Computed values

| Formula | Space group | System | Method | Remark | ΔEf [eV/atom] |
|---|---|---|---|---|---|
| PdRh2Ti3 | P4/mmm | - | r2SCAN+SOC | doubtful: it includes the strain energy of another functional's geometry | -0.7 |
| Pt3SnS4Se4 | Cm | 2D form, 1 layer | optB88-vdW | doubtful: it includes the strain energy of another functional's geometry | -0.3 |
| Bi2PbCaAs2O12 | C2 | - | MS-PBEl | doubtful: it includes the strain energy of another functional's geometry | -1.2 |
| MoNbHf4N6 | Amm2 | - | HSE06 | - | -1.4 |
| Mn3Pt2Ni5 | Pmmm | - | PBEsol | - | 0.0 |
| AlTa2HfC2 | P63/mmc | - | PBEsol | - | -0.7 |
| Pt2SnSTe2Se3 | Cm | - | MS1 | doubtful: it includes the strain energy of another functional's geometry | -0.3 |
| AlZn3Ag3 | P63/m | - | r2SCAN+SOC | doubtful: it includes the strain energy of another functional's geometry | 0.0 |
| ScSbS3 | C2/m | - | PET-MAD-S 1.6+D3(BJ) (machine-learned potential) | - | -1.2 |
| K3H2F | Immm | - | SCAN+rVV10 | doubtful: it includes the strain energy of another functional's geometry | -1.2 |
| Ba2Li4As3P | Amm2 | - | PET-OMAD-S (machine-learned potential) | - | -0.9 |
| Ni5Ta2 | Ibam | - | MS0 | doubtful: it includes the strain energy of another functional's geometry | -0.2 |
| Rb2P2MnS6 | P21/c | - | LDA | doubtful: it includes the strain energy of another functional's geometry | -0.8 |
| LaO2 | Immm | - | PBEsol | - | -2.9 |
| Pd4Cu3Al2 | P-3m1 | - | PBEsol | - | -0.5 |
| CsLi3TaNb3S12 | R-3 | - | PBEsol | - | -1.0 |